Calculated properties

Crystal, Case, Method, Remark, Result
gaseous CF3CHFCHF2, "name: 1,1,1,2,3,3-hexafluoropropane", ωB97M-V//ωB97X-D3(BJ), "unsure, as CCSD(T) disagrees", vertical ionization energy 12.91 eV
"α-Al2O3(0001), hydroxylated, 15.3 bridging OH groups/nm²", "reaction O-H* + Al(OiPr)3 → O-Al(OiPr)2* + iPrOH (first ligand exchange), periodic surface cell, 1.37 nm²", transition-state theory on ωB97M-V//r2SCAN+rVV10, r2SCAN+rVV10 missed its lab check on barriers; the products lie above the transition state, "log₁₀ of the first-order rate constant for reaction from the adsorbed state, in s⁻¹, at 100 °C 8.0; log₁₀ of the first-order rate constant for reaction from the adsorbed state, in s⁻¹, at 200 °C 9.1; log₁₀ of the first-order rate constant for reaction from the adsorbed state, in s⁻¹, at 300 °C 9.7; log₁₀ of the first-order rate constant for reaction from the adsorbed state, in s⁻¹, at 400 °C 10.2"
bare Si(001) slab with the (2×1) reconstruction, "band of the wag of GeH2 bonded to Ge (one mode per cell) at the reacting site after the step Ge2H6(g) → Ge2H5* + H* (at neighbouring atoms of two dimers in one row (bare Si and bare Si)), supercell cross-section 2.4 nm²", rev-vdW-DF2, not checked against measurements; the product may have lower forms, infrared band strength per cell for out-of-plane polarisation 22 km/mol
methylated a-SiO2 (SiOCH model) with 2.8 Si-CH3 and 1.4 OH per nm², "reaction O-H* + Ru(EtCp)(NC4H4) → O-Ru(EtCp)* + pyrrole (Ru(EtCp)(NC4H4) = (ethylcyclopentadienyl)(pyrrolyl)ruthenium) at a full inhibitor layer of bis(dimethylamino)dimethylsilane (bound by SiMe2(NMe2)2 + H* → SiC4H12N* + C2H7N; 0.7 per nm²), simulation cell cross-section 1.45 nm²", r2SCAN+rVV10, not checked against measurements; one patch of a glass that a learned potential made; the slab may have a lower form, reaction energy from the separated reactants to the adsorbed products 0.52 eV; reaction energy from the separated reactants to the separated products 1.34 eV
H_i in amorphous In2O3, "charge: -1, H–In bonds: 1.82 Å and 2.03 Å, nearest O to H: 2.73 Å", r2SCAN meta-GGA, a learned potential made the glass; this method's wavenumbers just missed their lab check, wavenumber of the stiffest harmonic H mode 1522 1/cm; Bader atomic charge of H -0.43 e
an NbOI2-type monolayer of NbOI2, "at -4% biaxial strain, in a form with no polar shift, on the polar form's lattice", DFT (PBEsol), not checked against measurements; it has no polar well, relative energy (polar phase set to zero) 0.0 meV per 8-atom cell
*Al(CH3)2 + *RhCl3 → *Al(CH3)2Cl + *RhCl2 on the mixed Al/Rh-terminated RhAl(110) surface, -, harmonic transition-state theory on rev-vdW-DF2, "this method missed its lab check on barriers; close to its periodic image, so may depend on the cell's size; no saddle, as the path falls straight to the products", "log10 of the reverse rate constant in s⁻¹ at 300 °C, per site at unit coverages 5.3"
the gas-phase dissociative ionization e⁻ + CH2OMe → CH3OCH⁺ + H + 2 e⁻, parent molecule: methoxymethyl radical, B2GP-PLYP-D3(BJ)//ωB97X-D3(BJ), not checked against measurements, reaction threshold energy from thermochemistry at 0 K 11.54 eV